Simulation summary

Calculations on RbFeF6 (R-3m) with r²SCAN+SOC yield a largest on-site spin moment of 2.478 μ_B and a magnitude of the largest atomic orbital magnetic moment of 0.002 μ_B.

Calculations on InGeCrF6 (P3) (-0.75% uniaxial strain parallel to [11-20]) with HSE yield a largest on-site spin moment of 2.577 μ_B.

Calculations on GdAgTe2 (P-42_1m) with PBEsol+SOC yield a largest on-site spin moment of 6.699 μ_B and a magnitude of the largest atomic orbital magnetic moment of 0.088 μ_B.

Calculations on SrMoF6 (I4/m) (-1% uniaxial strain parallel to [110]) with r²SCAN yield a largest on-site spin moment of 1.262 μ_B.